DFT results

4H-silicon carbide, H in an interstitial position adjacent to vanadium incorporated on the Si sublattice, 4H structure, spin-1 center with net charge -2, k site of the Si sublattice, roughly Cs symmetry / r²SCAN on HSE06 geometries / sum of C atomic spin populations: 0.04 electrons / sum of H atomic spin populations: 0.06 electrons / sum of Si atomic spin populations: 0.14 electrons / sum of V atomic spin populations: 1.76 electrons
germanium, N on a lattice site adjacent to C on a lattice site, approximately trigonal (C_3v) centre, charge q = 0, spin state S = 1/2, lattice constants from experiment / DD-PBE0 on HSE06 geometries / sum of C atomic spin populations: 0.49 electrons / sum of Ge atomic spin populations: 0.50 electrons / sum of N atomic spin populations: 0.01 electrons
ferroelectric orthorhombic hafnia, Mg incorporated on the Hf sublattice adjacent to C incorporated on the O sublattice, charge state +1, total spin 1/2, O site with CN = 3 (avg. O–Hf 2.10 Å), point group ≈ C1 / HSE06 hybrid DFT (remark: the electron may be partly the host's own) / sum of C atomic spin populations: 0.58 electrons / sum of Hf atomic spin populations: 0.11 electrons / sum of Mg atomic spin populations: 0.02 electrons / sum of O atomic spin populations: 0.29 electrons
β-gallium(III) oxide [C2/m], S incorporated on the O sublattice adjacent to C incorporated on the O sublattice, S = 1/2 center of charge +1 and roughly C1 symmetry, on one O site coordinated by 3 Ga at 1.91 Å on average and another by 3 Ga at 1.91 Å on average / HSE06 hybrid DFT (remark: this charge is never the stable one) / sum of C atomic spin populations: 0.65 electrons / sum of Ga atomic spin populations: 0.09 electrons / sum of O atomic spin populations: 0.14 electrons / sum of S atomic spin populations: 0.11 electrons
C [Fd-3m], Mg on C's site next to N on C's site, charge +1, spin 1, about C3v symmetry / HSE06 hybrid DFT / sum of C atomic spin populations: 1.87 electrons / sum of Mg atomic spin populations: 0.13 electrons / sum of N atomic spin populations: 0.00 electrons
bixbyite In2O3 [Ia-3], C on O's site next to F on O's site, charge 0, spin 1/2, about C1 symmetry / PBEsol on HSE06 geometries (remark: this charge is never the stable one) / sum of C atomic spin populations: 0.61 electrons / sum of F atomic spin populations: 0.01 electrons / sum of In atomic spin populations: 0.09 electrons / sum of O atomic spin populations: 0.30 electrons
beta-silicon nitride [P6_3/m], Ge incorporated on the Si sublattice adjacent to C incorporated on the Si sublattice, spin-1/2 center with charge +1 and roughly C1 symmetry / DD-PBE0 on HSE06 geometries / sum of C atomic spin populations: 0.00 electrons / sum of Ge atomic spin populations: 0.00 electrons / sum of N atomic spin populations: 0.98 electrons / sum of Si atomic spin populations: 0.02 electrons